## TaWS2Se2, neutral S vacancy (next to 2 Ta and 1 W) in a sheet, 36-atom cell
MS-PBEl results
remark: doubtful: the average over energy may be far from the value at the Fermi level itself, and can even change the other way
density of states within about 0.4 eV of the Fermi level: 0.360 states/eV per atom

## In2Ga3N3As2 [Cm]
PET-OMAD-S (machine-learned potential) results
elastic Debye temperature: 361.6 K

## Sc2TiGa9 [P4/mmm, no. 123], neutral Sc interstitial, supercell of 24 atoms
DFT (LDA) results
density of states within about 0.4 eV of the Fermi level: 0.421 states/eV per atom

## YRuZn2 [I4/mmm]
DFT (LDA) results
density of states within about 0.2 eV of the Fermi level: 0.368 states/eV per atom
mean Fermi velocity: 6.105 10⁵ m/s